DFT results

Calculations on the O-vacancy pair (O_N–V_Ga) in GaN (most favourable atomic arrangement for each defect charge) with HSE (remark: the spin is unsure; not checked against measurements) yield a lowest principal value of the elastic dipole (positive if it expands the crystal) (charge 0) of 1.8 eV, a middle principal value of the elastic dipole (positive if it expands the crystal) (charge 0) of 2.0 eV and a highest principal value of the elastic dipole (positive if it expands the crystal) (charge 0) of 5.8 eV.